Al1 Ba2 P1 Pd6 (space group No. 166) was studied in DFT-r2SCAN, where its enthalpy of formation equals -0.78 eV/atom.